Computed values

Compound	Symmetry	System	Method	Remark	Result
Zr$_2$Co	I4/mcm	$\mathrm{Hf_{Zr}}$, 1 of 16 replaced	r2SCAN+SOC	doubtful: it includes the strain energy of another functional's geometry	energy of substitution -0.06 eV
ZrW$_4$O$_{12}$	I4/mmm	$\mathrm{Nb_{W}}$, 1 of 8 replaced	vdW-DF2	-	electronic density of states near the Fermi level (within about 0.4 eV) 0.312 states/eV per atom
Sn$_2$Se$_3$ (tin sesquiselenide)	Pnma	(010)-oriented surface, film thickness 8.0 Å	DFT-HSE06	doubtful: the cells may differ in a second way, such as a distortion that only some of them made, so their differences needn't come from the stated change	E$_{vac}$ − E$_{VBM}$ 6.08 eV
Pt$_2$GeSn	Pmmn	(100)-oriented surface, film thickness 4.0 Å	DFT-HSE06	-	electronic density of states near the Fermi level (within about 0.2 eV) 0.435 states/eV per atom